A surface N atom (bonded to H, N and 2 Si; donating an H bond to N; 1.4 Å below the adsorbate-free surface's top heavy atom) beside reacted XeF2 (split into Xe (with no bond to the surface), F (with no bond to the surface) and F (on Si)) on β-Si3N4(0001) surface with 6.0 NH2 and 6.0 NH groups per nm² (surface coverage 0.67 nm⁻²) was studied in HSE06 ΔSCF on r²SCAN+rVV10 geometries (remark: its lab check passed, but had no case like this; other products may be lower), where its binding energy Eb of the nitrogen 1s level with respect to the vacuum level of the surface without adsorbates (calibrated to one measured line) equals 403.84 eV and its N 1s core-level shift with respect to the substrate line equals 3.41 eV. An N atom (bonded to 2 H and N) of intact adsorbed N2H4 on dried non-crystalline SiO2 with strained, surface-exposed Si and free OH at an areal density of 1.4 nm⁻² (surface coverage 0.69 nm⁻²) was studied in HSE06 ΔSCF on r²SCAN+rVV10 geometries (remark: its lab check passed, but had no case like this; one small patch, and a learned potential made the glass; the surface is metastable, as it has a lower form), where its binding energy Eb of the nitrogen 1s level with respect to the vacuum level of the surface without adsorbates (calibrated to one measured line) equals 407.13 eV.